Calculated properties

crystal, space group, system, method, volume [Å³/atom]
Sb2Sn2O7, Fd-3m, -, DFT (PBEsol), 13.2
ordered W0.5Mo0.5O3, P4/mmm, at 10 GPa, SevenNet-0 (machine-learned potential), 13.7